r2SCAN meta-GGA run on orthorhombic zirconium gallium silicide ZrGaSi2 (No. 63) finished: formation energy = -0.42 eV atom⁻¹
r²SCAN+rVV10 run on B2SeS2 (P21/c) finished: net spin moment = 0.00 μB per atom